r²SCAN on r²SCAN+rVV10 geometries gives the adsorbed product of the step HfCp(NMe2)3 → Hf(C5H5)(NMe2)2* + NMe2* on clean TiN(100) surface (coverage 0.86 per nm²) (remark: the program warned about the relaxation's electronic state; the product may have lower forms) a work function of the adsorbate-covered surface of 2.36 eV.
r²SCAN on r²SCAN+rVV10 geometries gives intact adsorbed CO2 on O-covered Mo(110) (0.50 ML, threefold sites, 2×1) (coverage 0.89 per nm²) a work function of the adsorbate-covered surface of 5.57 eV.
r²SCAN on r²SCAN+rVV10 geometries gives reacted AsH3 (split into As (on Rh) and 3 × H (on Rh)) on pristine Rh(111) (coverage 1.01 per nm²) (remark: other products may be lower) a work function of the adsorbate-covered surface of 5.10 eV.
r²SCAN on r²SCAN+rVV10 geometries gives intact adsorbed Si(nPr)Cl3 on bare Ru(0001) (coverage 0.99 per nm²) (remark: at best metastable, as a reacted form is lower) a work function of the adsorbate-covered surface of 4.06 eV.
r²SCAN on r²SCAN+rVV10 geometries gives intact adsorbed CF2 on clean NiAl(110) surface (coverage 1.08 per nm²) (remark: at best metastable, as a reacted form is lower) a work function of the adsorbate-covered surface of 4.75 eV.
r²SCAN on r²SCAN+rVV10 geometries predicts that reacted NO (split into N (on Ni and Si) and O (on Si)) on pristine (010) facet of Pnma NiSi (smallest lattice constant b) (coverage 0.89 per nm²) (remark: the thin slab distorts; the surface is metastable, as it has a lower form; other products may be lower) has a work function of the adsorbate-covered surface of 4.99 eV.
r²SCAN on r²SCAN+rVV10 geometries predicts that reacted BBr3 (split into BBr2 (on Cu) and Br (on Cu)) on pristine Cu(111) (coverage 1.14 per nm²) (remark: other products may be lower) has a work function of the adsorbate-covered surface of 4.83 eV.
r²SCAN on r²SCAN+rVV10 geometries gives intact adsorbed CH2 on Ir(111) with one fcc-bound O atom per four top-layer Ir atoms (2×2 periodicity) (coverage 0.98 per nm²) (remark: partly dissociated, with a bond stretched by over 18%; at best metastable, as a reacted form is lower) a work function of the adsorbate-covered surface of 5.37 eV.
r²SCAN on r²SCAN+rVV10 geometries predicts that intact adsorbed SiHCl3 on pristine C54 TiSi2(001) (coverage 0.64 per nm²) (remark: the thin slab distorts; the surface is metastable, as it has a lower form; at best metastable, as a reacted form is lower) has a work function of the adsorbate-covered surface of 3.53 eV.
r²SCAN on r²SCAN+rVV10 geometries predicts that reacted B2H6 (split into B2H4 (on Ru) and 2 × H (on Ru)) on clean RuAl(110) surface (coverage 1.00 per nm²) (remark: other products may be lower) has a work function of the adsorbate-covered surface of 4.80 eV.
r²SCAN on r²SCAN+rVV10 geometries gives reacted AlEt3 (split into C2H5Al (on Co and Si) and 2 × C2H5 (on Si)) on clean Si-Co-Si trilayer-terminated CoSi2(111) (coverage 0.91 per nm²) (remark: other products may be lower) a work function of the adsorbate-covered surface of 4.59 eV.
r²SCAN on r²SCAN+rVV10 geometries gives intact adsorbed BCl3 on pristine Al(111) (coverage 0.91 per nm²) a work function of the adsorbate-covered surface of 4.63 eV.
r²SCAN on r²SCAN+rVV10 geometries gives reacted N2O (split into N2 (on Ta) and O (on Ta)) on bare cubic TaN(100), distorted (coverage 0.65 per nm²) (remark: the thin slab distorts; the surface is metastable, as it has a lower form; other products may be lower) a work function of the adsorbate-covered surface of 3.79 eV.
r²SCAN on r²SCAN+rVV10 geometries gives the adsorbed product of the step AlMe3 → AlMe2* + Me* on pristine W(110) (coverage 0.88 per nm²) (remark: the product may have lower forms) a work function of the adsorbate-covered surface of 4.35 eV.
r²SCAN on r²SCAN+rVV10 geometries predicts that reacted SiH2I2 (split into SiH (on Co), H (on Co) and 2 × I (on Co)) on pristine Co(0001) (coverage 1.19 per nm²) (remark: other products may be lower) has a work function of the adsorbate-covered surface of 4.33 eV.